Computed values

ωB97X-D3(BJ) gives the abstraction reaction ScBr₃ + SiCl₃ → ScBr₂ + SiBrCl₃ in the gas phase a Sc-Br distance (reacting bond in the first reactant) of 2.41 Å, a Sc-Br Mayer bond order (reacting bond in the first reactant) of 1.12 and a Hirshfeld charge on the Sc in the first reactant of 0.59 e.